Simulation summary

gallium(III) arsenide (GaAs), As on the Ga site neighboring Te substituting for As, charge 0, spin 1/2, about C3v symmetry, nucleus: As with 4 Ga at 2.45 to 2.46 Å, 6.15 Å from the atom with the most spin, mean of 6 alike / DD-PBE0 on HSE06 geometries (remark: rough, as it's sensitive to the k-mesh) / quadrupole coupling constant e²qQ/h of ⁷⁵As: 6.18 MHz